## pristine Ir(111), ordered monolayer of the carboxylic acid C12H24O3 (R-COOH → RCOO* + ½ H2, R = 11-hydroxyundecyl), coverage 3.93 molecules nm⁻², 1 per surface cell
r2SCAN+rVV10 on rev-vdW-DF2 geometries results
remark: not checked against measurements; a thicker slab probably binds a little more strongly
energy change per molecule on reaction of the gas with the uncoated surface (negative if energy is released): -1.87 eV

## pristine Pt(111), ordered monolayer of the sulfonic acid C10H5F17O3S (R-SO3H → RSO3* + ½ H2, R = 1H,1H,2H,2H-perfluorodecyl), coverage 2.5 molecules nm⁻², 1 per surface cell
rev-vdW-DF2 results
remark: not checked against measurements
energy change per molecule on reaction of the gas with the uncoated surface (negative if energy is released): -1.01 eV
areal reaction energy ΔE/A (uncoated surface and gas as reference, ΔE < 0 favorable): -2.5 eV/nm²
surface work function prior to functionalisation: 5.99 eV